[r²SCAN] Ag14ZnAl (space group Amm2): mean Bader charge (Ag) = -0.08 e, mean Bader charge (Zn) = 0.22 e, mean Bader charge (Al) = 0.95 e